Formula  Symmetry  System  Functional  Remark  Result
RbO8  P4/mmm  neutral Rb interstitial, 36-atom cell, Rb-rich  HSE06+D3(BJ)  doubtful: it includes the strain energy of another functional's geometry  formation enthalpy -1.7 eV
NaZn₂AlSeS₃  No. 8  -  PET-MAD-S 1.6 (machine-learned potential)  -  cell volume per atom 22 Å3/atom
HfTi₂Te₆  -  neutral titanium monovacancy in a sheet, 36-atom supercell  DFT-PBEsol  -  work function 5.1 eV
ordered Ga₀.₅Al₀.₅Te₀.₃₇₅Se₀.₆₂₅  No. 156  chlorine-for-selenium substitution (site 2 of 5), 1 in every 20 substituted  PBEsol+D3  doubtful: the moment doesn't fit the electron count, so bands are partly filled on this k-mesh  computed E_LUMO − E_HOMO 0.000 eV
MnCr2SnO6  R3  Fe substituting for Cr (site 2 of 2), 1 in 8  r2SCAN0  -  computed E_LUMO − E_HOMO 3.819 eV; net spin magnetization integrated over the cell 6 μB; max. atomic spin moment ms 4.384 μB
Ta₂WMn  No. 123  -  DFT-HSE06  -  computed band gap 0.0 eV
PdAuAg  No. 5  (100) slab, slab thickness = 6.9 Å  BEEF-vdW  -  work function 5.2 eV
Ti₄InBiN₂  No. 187  (112̄0) slab, slab thickness = 4.8 Å  DFT-r2SCAN  -  work function 3.8 eV
CuIn  No. 191  (101̄0) slab, slab thickness = 10.7 Å  DFT-r2SCAN  -  nearest-neighbor distance averaged over all atoms 2.609 Å; distance between the top and bottom atomic planes of the slab 9.499 Å; minimum atomic pair distance r_min 2.558 Å
La3Sc3As2S  Cm  -  DFT-PBEsol  -  formation energy per atom -1.1 eV atom⁻¹
FeAs₄  No. 12  (001) slab, slab thickness = 18.6 Å  SevenNet-l3i5 (machine-learned potential)  -  specific surface energy 0.7 J m⁻²
Y₂ScGa₂  No. 127  neutral gallium monovacancy, 30-atom supercell  r2SCAN-L  -  D(E) averaged from about 0.4 eV below to about 0.4 eV above EF 0.914 states/eV per atom